{"formula": "Ag2HgGeTeS3", "sg": "Cm, #8", "case": "gap: own, wavelength: 2000, thickness: 500", "xc": "r²SCAN with independent particles and r²SCANh's gap, where absorption reaches 1 per μm", "remark": "by direct transitions alone, 0.24 eV above the indirect gap", "photon energy at α = 1 × 10⁴ cm⁻¹ [eV]": 1.04}
{"formula": "Ga2Al4O9", "sg": "C2/m, #12", "xc": "r²SCAN with independent particles and HSE06's gap, where absorption reaches 1 per μm", "remark": "by direct transitions alone, 0.17 eV above the indirect gap", "photon energy at α = 1 × 10⁴ cm⁻¹ [eV]": 5.72}
{"formula": "MgBeSe2", "sg": "Pna21, #33", "xc": "r²SCAN with independent particles and HSE06's gap, where absorption reaches 1 per μm", "photon energy at α = 1 × 10⁴ cm⁻¹ [eV]": 4.20}
{"formula": "Ca2HgCdS4", "sg": "I-42m", "xc": "r²SCAN+rVV10 with independent particles and HSE06's gap, where absorption reaches 1 per μm", "remark": "by direct transitions alone, 0.13 eV above the indirect gap", "photon energy at α = 1 × 10⁴ cm⁻¹ [eV]": 2.71}
{"formula": "NaInTe2", "sg": "I4/mcm", "xc": "an independent-particle absorption spectrum (r²SCAN+rVV10, shifted to HSE06's gap)", "remark": "by direct transitions alone, 1.00 eV above the indirect gap", "photon energy at α = 1 × 10⁴ cm⁻¹ [eV]": 2.35}
{"formula": "ζ-Nb2O5", "case": "gap: own, wavelength: 589, thickness: 500", "xc": "r²SCAN with independent particles and r²SCANh's gap, where absorption reaches 1 per μm", "remark": "by direct transitions alone, 0.23 eV above the indirect gap", "photon energy at α = 1 × 10⁴ cm⁻¹ [eV]": 4.15}
{"formula": "InSbS4", "sg": "P2/m", "case": "gap: HSE06, wavelength: 589, thickness: 500", "xc": "r²SCAN with independent particles and HSE06's gap, where absorption reaches 1 per μm", "remark": "by direct transitions alone, 0.65 eV above the indirect gap", "photon energy at α = 1 × 10⁴ cm⁻¹ [eV]": 1.92}
{"formula": "Al2SiSe", "sg": "I-42d, #122", "case": "gap: own, wavelength: 589, thickness: 500", "xc": "r²SCAN with independent particles and r²SCANh's gap, where absorption reaches 1 per μm", "remark": "by direct transitions alone, 0.69 eV above the indirect gap", "photon energy at α = 1 × 10⁴ cm⁻¹ [eV]": 2.58}
{"formula": "wolframite InNbO4", "case": "gap: HSE06, wavelength: 589, thickness: 500", "xc": "r²SCAN with independent particles and HSE06's gap, where absorption reaches 1 per μm", "remark": "by direct transitions alone, 0.20 eV above the indirect gap", "photon energy at α = 1 × 10⁴ cm⁻¹ [eV]": 5.07}
{"formula": "AuInSe2", "sg": "I-42m, #121", "case": "gap: G0W0, wavelength: 248, thickness: 500", "xc": "r²SCAN with independent particles and G0W0's gap, where absorption reaches 1 per μm", "remark": "by direct transitions alone, 0.37 eV above the indirect gap", "photon energy at α = 1 × 10⁴ cm⁻¹ [eV]": 2.97}
{"formula": "Gd2Mo4O15", "sg": "P21/c, #14", "case": "gap: own, wavelength: 589, thickness: 30", "xc": "r²SCAN+U with independent particles and r²SCAN+U's gap, where absorption reaches 1 per μm", "remark": "by direct transitions alone, 0.16 eV above the indirect gap", "photon energy at α = 1 × 10⁴ cm⁻¹ [eV]": 3.62}
{"formula": "In4AsP3", "sg": "Amm2, #38", "xc": "an independent-particle absorption spectrum (r²SCAN+rVV10, shifted to HSE06's gap)", "photon energy at α = 1 × 10⁴ cm⁻¹ [eV]": 1.17, "static birefringence Δn (IPA)": 0.002, "variation of the optical absorption onset with polarisation [eV]": 0.04, "zero-frequency IPA refractive index n(0)": 3.11, "ion-clamped dielectric constant within the independent-particle approximation (IPA)": 9.68, "theoretical maximum solar cell efficiency for a film 50 nm thick [%]": 12.0}